- RuTi [Pm-3m], K diffusion by exchange with a vacancy, replacing titanium, with a titanium-site vacancy as its partner: r2SCAN meta-GGA (remark: this method missed its lab check; may not be converged with the cell's size; an upper bound) activation energy of diffusion at a fixed vacancy concentration 2.48 eV
- MgAl2O4 in non-crystalline form, reaction Al-O + HF → Al-F + H-O of one molecule with one Al-O bond, at one 1.76 Å bond of the attacked AlO4 unit, selected for low transition-state energy, the leaving O bound to 2 Al and 1 Mg at 109° and 151° from the bond: r²SCAN+rVV10 (remark: this method missed its lab check on reaction energies; a learned potential made the glass; other bonds change too; the search is unsure in glasses with a metal; the attacked bond doesn't fully break) reaction energy (from the free gas and the empty glass, negative if favourable) -0.81 eV
- In-adatom-stabilized clean InN(0001)-(2×2) surface, reaction HCl(g) → Cl* + H* (dissociative adsorption; Cl goes to the In adatom and H to the In rest atom) at an adatom and the nearest rest atom (bare In and bare In), 1.30 nm² supercell: HSE06-D3(BJ)//r²SCAN+rVV10 (remark: not checked against measurements; its electronic state is in doubt; the path was followed in a higher electronic state; the surface has already gained unpaired spins) adsorption energy before reaction (negative if bound) -0.12 eV
- α-cristobalite SiO2(101) surface with 4.9 single silanol groups per nm², C atom (in C12H29O4Zr; bonded to H, O and 2 C; C-O 1.40 Å, C-C 1.52 Å; one of 3 alike) of reacted Zr(OiPr)4 (turned into C12H29O4Zr (with H from the slab, on O)), surface coverage 0.61 nm⁻²: r²SCAN+rVV10 (remark: other products may be lower) bond length C-H 1.10 Å, height above the adsorbate-free surface's top heavy atom 4.4 Å
- Pt(CH3)2(CO)2 adsorbate on the Si-terminated (011) surface of PtSi (axis setting b < a < c) precovered with 5.7 I atoms per nm², supercell area of 1.58 nm²: optB88-vdW//rev-vdW-DF2 (remark: the same calculation in rev-vdW-DF2 missed its lab check on clean surfaces; the surface itself rearranges; it may split as it lands; it binds differently on the clean surface) change in adsorption energy from the clean surface (positive if weaker) 0.84 eV
- the gas-phase dissociation MoCl2(PMe3) → MoCl(PMe3) + Cl: CCSD(T)//ωB97X-D3(BJ) (remark: not checked against measurements) bond dissociation energy at 0 K 4.00 eV
- In-Ga-Zn oxide (amorphous, 1:4:1 metal atomic ratio), O atom (bonded to 1 Ga and 2 Zn; 2.89 Å from the defect) at an O vacancy holding two H (charge 0; as two H on metals; the missing O was bonded to 3 Ga; nearest metals Ga at 2.1 Å, Ga at 2.3 Å, Ga at 2.9 Å, Zn at 3.0 Å and Ga at 3.2 Å): LAK on r²SCAN geometries (remark: such values missed their lab check; a learned potential made the glass; includes a lasting rearrangement of the glass) quadrupole coupling C_Q of ¹⁷O 4.54 MHz
- amorphous In-Ga oxide (In:Ga = 1:5), Ga atom (bonded to 4 O; 2.82 Å from the defect) at interstitial H (charge -1; as a hydroxyl; nearest metals Ga at 2.5 Å, Ga at 2.6 Å, Ga at 2.8 Å, Ga at 3.0 Å and Ga at 3.2 Å): r2SCAN meta-GGA (remark: such values missed their lab check; a learned potential made the glass; metals trap two of the electrons, and in HSE06 such forms are almost never as stable as charge +1; includes a lasting rearrangement of the glass) quadrupole coupling C_Q of ⁷¹Ga 12.0 MHz, field-gradient asymmetry η 0.16
- gas-phase dissociation TeCl(NHtBu) → Te(NHtBu) + Cl: B2GP-PLYP-D3(BJ)//ωB97X-D3(BJ) (remark: not checked against measurements) bond dissociation energy at 0 K 2.70 eV
- (110) surface of tungsten with a 2×1 superstructure of oxygen in threefold hollows at half-monolayer coverage, Cl atom (bonded to 3 W of the surface) of the adsorbed product of the step HfCl4 → HfCl3* + Cl*, surface coverage 0.88 nm⁻²: PBEsol ΔSCF on r²SCAN+rVV10 geometries (remark: not checked against measurements; the product may have lower forms) core-level Cl 2p3/2 binding-energy shift (relative to Cl bonded to Hf in gaseous HfCl4, after adding the adsorbate-free surface's work function) -1.71 eV
- Mo3Al [Pm-3n], Cr3Si-type, (011)[100] shear, other stress components relaxed: r2SCAN meta-GGA (remark: not checked against measurements) engineering shear strain at the peak stress 31.5 %
- (0001)-oriented β-Si3N4 with 6.0 NH2 and 6.0 NH surface species per nm², band of the rock of NH2 bonded to Si (mixed with the antisymmetric Si-N stretch of NH bonded to two Si; 3 modes per cell) at the reacting site before the step N-H* + Hf(OMe)4 → N-Hf(OMe)3* + MeOH, 1.5 nm² surface cell: GGA-PBEsol (remark: not checked against measurements; less sure, as it couples to atoms that were held) infrared intensity (per cell, field normal to the surface) 4.3 km/mol
- interstitial O near the interface of SiO2 on the polar faces of GaN, 0.1 Å into the GaN from interface 1, the Ga face, (0001), of GaN against SiO2, bonded to 2 Si at charge 0, bonded to 2 Ga at charge -2, Fermi level at the VBM of GaN, against O2 molecules: HSE06 hybrid DFT (remark: one site in one model; not checked against measurements) formation energy (charge -1) 2.25 eV, formation energy (charge -2) 4.43 eV
- nitrided SiO2 on 4H-SiC(11-20), N atom (bonded to 3 Si at 1.75 to 1.77 Å; 5.9 Å from the defect's centre; 0.9 Å into the 4H-SiC from the interface) at interstitial H (charge -1; 3.5 Å into the amorphous SiO2 from the interface) in a stack: r²SCAN ΔSCF on HSE06 geometries (remark: atoms' shifts narrowly missed their lab check; one small model of the interface) core-level N 1s binding-energy shift (relative to the same atom without the defect) -0.33 eV
- interstitial H near the interface of ZrO2/SiO2 on Si(001), 0.3 Å into the amorphous SiO2 from interface 4, the lower (001) face of Si against SiO2, bonded to 1 O at charge +1, bonded to 1 Si at charge -1: HSE06 hybrid DFT (remark: one site in one model; its depth differs with its charge) net spin moment (charge state -1) 0.00 μB, length of the H atom's shortest bond, to Si (charge state -1) 1.451 Å, intrinsic atomic orbital (IAO) charge of the H atom (charge state -1) -0.16 e
- bare Ti(0001), surface Ti atom (bonded to 9 Ti, and to Cl and Si of the adsorbate; 0.1 Å above the adsorbate-free surface's top heavy atom) beside reacted SiMe3Cl (split into C3H7Si (on Ti), 2 × H (on Ti) and Cl (on Ti)), coverage 0.84 per nm²: r²SCAN on r²SCAN+rVV10 geometries (remark: other products may be lower) Bader charge of Ti (ground state) 0.51 e, Bader charge of Ti (with the core hole, counting its charge) -0.17 e
- cubic diamond (carbon), (Al_C + Al_C) complex, charge +1, spin 1/2, about Cs symmetry, nucleus: C with 3 C at 1.50 to 1.53 Å and 1 Al at 1.86 Å, 2.8 Å from the atom with the most spin, mean of 2 alike: r²SCAN on HSE06 geometries (remark: in a test radical the isotropic part was over 25% off the all-electron value) isotropic ¹³C hyperfine coupling a 15.9 MHz, axial ¹³C hyperfine coupling b (A∥ = a + 2b) 8.28 MHz
- cleavage of the Si–Ge bond by aqueous OH⁻ in the Si(GeH3)(OH)2-GeH3 cluster model of SiGe, 6 extra explicit H2O, [etchant] = 1 M, associative pathway: ωB97M-V/SMD//B3LYP-D4 (remark: this method missed its lab check; the change with temperature is unreliable; ωB97M-V's barriers for Ge and SiGe are far above those from measured etch rates) Gibbs energy barrier at 80 °C (largest rise from the reactants or any minimum reached first) 58.1 kJ/mol, log10 of the Eyring rate per bond in s⁻¹ (80 °C, 1 mol/L of etchant) 4.3
- aqueous-phase reaction of SiH(OH)2–OSiH3 (HSQ cluster model) with HF plus H3O⁺ that breaks the Si–O bond, 3 additional explicit water molecules, 1 M preassociated etchant, associative pathway: DLPNO-CCSD(T)/CBS//B3LYP-D4 plus ωB97M-V/SMD solvation (remark: this method missed its lab check) Gibbs energy of the reactant complex relative to the separated reactants (25 °C) 24.3 kJ/mol
- GaSb:Se (F-43m, N_Se = 5.5×10²⁰ cm⁻³, 3.12% of Sb sites), periodic doping, neutral charge state, lattice vectors held at pristine r2SCAN+rVV10 values, SOC off: r2SCAN meta-GGA (remark: not checked against measurements; the mass is rough, as the band is strongly mixed) band velocity relative to the undoped band's (corrected for the array's band folding, at the Fermi surface) 0.88
- zinc-blende ZnS, (V_S + H_i) complex, charge -1, C2v symmetry, local vibrational mode: the 3rd highest of 3, a bend or wag of H across its bonds to Zn and Zn: PBEsol at r²SCAN's lattice (remark: the cell may be too small) harmonic wavenumber (64-site cell, one k-point) 550 cm-1
- initially clean monoclinic HfO2(-111) with 5.3 S per nm² substituted for O, recoil ejection of HfS from the surface, Hf at z_top − 1.44 Å (z_top = highest atom), HfS kicked as one unit along the outward normal with its shared ligands, bonded to the surface via 3 Hf-O, 2 Hf-S and 1 S-Hf, A = 1.31 nm², T = 0 K: r²SCAN+rVV10 on r²SCAN geometries (remark: not checked against measurements) frozen-atom removal energy (to take neutral HfS far away with every atom frozen) 15.43 eV
- N diffusion along the Σ5 (310)[001] symmetric tilt grain boundary in fcc Ir: GGA-PBEsol (remark: the same calculation in r2SCAN missed its lab check) segregation energy from its most stable site in bulk Ir (negative if bound) -1.68 eV
- interstitial H in amorphous In-Ge oxide (In:Ge = 5:1), 155-atom sample no. 4: DD-PBE0 + transition-state theory with r²SCAN prefactors (remark: a learned potential made the glass; the activation energy is too high, to judge by measurements on In-Ga-Zn oxides) log10 of the defect's diffusivity in cm²/s (charge +1, at 100 °C) -17.0, log10 of the defect's diffusivity in cm²/s (charge +1, at 200 °C) -13.8, log10 of the defect's diffusivity in cm²/s (charge +1, at 300 °C) -11.7, log10 of the defect's diffusivity in cm²/s (charge +1, at 400 °C) -10.2